DFT-LDA run on monoclinic In2Ga2SSe3 (Cm) finished: m_e* = 0.09 m_e
PBE+D4 run on monoclinic Al7GaTe3Se3S2 (Pm) finished: m_e* = 0.57 m_e
GGA-PBE run on MgZnSi2P3N (P1) finished: m_e* = 0.29 m_e
GGA-PBE run on trigonal Al3InGa4As8 (P3m1) finished: m_e* = 0.04 m_e
GGA-PBE run on CsPbBrCl2 perovskite (P4/mmm) finished: m_e* = 0.23 m_e
GGA-PBEsol run on monoclinic Sc3Ga2AlN6 (Cm) finished: m_e* = 0.32 m_e
GGA-PBEsol run on monoclinic Al7Ga2P3As6 (Cm) (remark: doubtful) finished: m_e* = 0.32 m_e
GGA-PBEsol run on triclinic Na3Y3Se2S4 (P-1) (remark: doubtful) finished: m_e* = 0.51 m_e
GGA-PBEsol run on YGaO3 (R3c) finished: m_e* = 0.45 m_e
WC run on α-lithium nitride finished: m_e* = 0.31 m_e
GGA-PBEsol run on W2MoTe4Se2, two-dimensional crystal (remark: doubtful) finished: m_e* = 0.50 m_e
DFT-LDA run on cubic CsRbZrCl6 (F-43m) (remark: doubtful) finished: m_e* = 1.99 m_e